DFT results

Within r2SCAN meta-GGA, SrPd2Si2 in I4/mmm is found to have a density of states within about 0.2 eV of the Fermi energy of 0.540 states/eV per atom, an orientationally averaged unscreened plasma frequency of 5.420 eV, an unscreened plasma energy in the basal plane of 5.327 eV, a free-carrier plasma energy in the c direction of 5.601 eV, a product of resistivity and electron mean free path, averaged over directions of 10.97 10⁻¹⁶ Ω m² and a ρλ figure of merit for basal-plane transport of 10.58 10⁻¹⁶ Ω m².
CrFe4Ni in F-43m, #216 was studied in r2SCAN+rVV10, where its density of states within about 0.2 eV of the Fermi energy equals 0.817 states/eV per atom, its spin polarization near the Fermi level equals -26.46 % and its maximum local spin moment equals 3.304 Bohr magnetons.
Within HSE06 hybrid DFT, CaMg6Y in P4/mmm, #123 is found to have a density of states within about 0.2 eV of the Fermi energy of 0.564 states/eV per atom.
Within DFT-LDA, PtGe (platinum monogermanide) in P2_13, #198 is found to have a density of states within about 0.2 eV of the Fermi energy of 0.326 states/eV per atom.